vdW-DF gives N2 Si1 Zn1 (R3m, #160) (ε<sub>biax</sub> = +1.5% in the (0001) plane, all other strains zero) a reciprocal of the direction-averaged inverse hole effective mass of 0.491 m_e, a strain energy per atom of 5.505 meV atom⁻¹ and an avg. in-plane stress (+ = tension) of 5.167 GPa. PBEsol gives ScAlN2 (P3m1) a reciprocal of the direction-averaged inverse hole effective mass of 2.904 m_e. WC gives zinc blende BP (F-43m, #216) a reciprocal of the direction-averaged inverse hole effective mass of 0.281 m_e. SCAN predicts that cubic SrF<sub>2</sub> (Fm-3m, #225) (at p = 10 GPa) (remark: doubtful) has a reciprocal of the direction-averaged inverse hole effective mass of 2.049 m_e. WC predicts that rock salt SrTe (Fm-3m, #225) has a reciprocal of the direction-averaged inverse hole effective mass of 0.329 m_e. PBE+D4 gives 2H-AlN (ε<sub>biax</sub> = +1% in the (10-10) plane, all other strains zero) a reciprocal of the direction-averaged inverse hole effective mass of 0.659 m_e, a strain energy per atom of 2.944 meV atom⁻¹ and an avg. in-plane stress (+ = tension) of 4.623 GPa. PBE predicts that NaI (Fm-3m) has a reciprocal of the direction-averaged inverse hole effective mass of 0.814 m_e, a shear modulus (VRH average) of 8.33 GPa, an aggregate Young's modulus Y (VRH) of 21.11 GPa, an elastic modulus C<sub>11</sub> of 29.57 GPa and an elastic modulus C<sub>12</sub> of 7.92 GPa. Experiment gives NaI (Fm-3m) a shear modulus of 8.4 GPa, a Young's modulus of 22 GPa, a C11 of 29.3 GPa (single crystal) and a C12 of 9 GPa (single crystal). GLLB-SC predicts that Be1 Cd1 S1 Se1 (P3m1, #156) (-1.5% (0001) biaxial strain) has a reciprocal of the direction-averaged inverse hole effective mass of 0.445 m_e.